DFT results

ωB97X-D3(BJ) gives gaseous Cu(NMe2)2 (name: bis(dimethylamido)copper) a Cu partial atomic charge (Hirshfeld) of 0.41 e, a Hirshfeld group charge per coordinated dimethylamide of -0.21 e, an integrated spin density on the Cu atom (Hirshfeld partitioning) of 0.30 and a Hirshfeld spin population summed over the atoms of each NMe2 ligand of 0.35.

r²SCAN + a Boltzmann size-effect model predicts that Rh2As (Fm-3m) ((110) top surface, current in that plane and perpendicular to [1-10], single crystal with fully diffuse surfaces) (remark: not checked against measurements; its bulk resistivity comes from a calculation that missed its lab check) has a resistivity of a 5 nm wide square wire at 295 K of 25.4 μΩ-cm, a resistivity of a 10 nm wide square wire at 295 K of 15.0 μΩ-cm and a resistivity of a 20 nm wide square wire at 295 K of 9.60 μΩ-cm.